Simulation summary

formula; case; functional; remark; result
Si0.5Ge0.5(100)-(2×1), with one H on each dimer atom; etch step H(g) → H (on its neighbour Ge), with the surface's Ge-Ge parted (the first reaction of H• near the Ge-Ge back bond of (*Ge)2(*SiH)GeH), 1.22 nm² cell; RPBE//r2SCAN+rVV10; "not checked against measurements; one random arrangement of the alloy"; reaction energy (from the separated reactants to the product) -0.96 eV
gas-phase reaction Ga(OSiMe3)3 → Ga(OSiMe3)2 + OSiMe3; -; a collision-limit estimate on PBE0-D3(BJ); not checked against measurements; "log10 of an upper bound on the high-pressure rate constant in s⁻¹ (200 °C) -26.5; log10 of an upper bound on the high-pressure rate constant in s⁻¹ (300 °C) -18.2; log10 of an upper bound on the high-pressure rate constant in s⁻¹ (400 °C) -12.3"
non-crystalline In–Ga–Zn oxide with [In]:[Ga]:[Zn] = 2:1:2; O atom (bonded to 2 In and 2 Zn at 1.94 to 2.21 Å), defect-free, melt-quenched sample 4; HSE06 on r2SCAN geometries; "such values missed their lab check; a learned potential made the glass; the sign means little, as η is near 1"; quadrupole coupling C_Q of ¹⁷O 2.41 MHz
2H-AlN; O_i defect, 1 × 10²⁰ cm⁻³ defects in the +1 charge state, 1 unpaired electron each, at 300 K in the relaxation time approximation, excluding scattering by free carriers; PBEsol (partly with r2SCAN force constants) + T-matrix and Boltzmann transport; "the same calculation in r2SCAN missed its lab check on dopants that give free carriers; the defect's scattering is probably a little low; leaves out scattering by the defect's spin or reorientation"; "phonon frequency (below which 50% of the heat is carried) 3.3 THz; phonon mean free path (below which 50% of the heat is carried) 480 nm"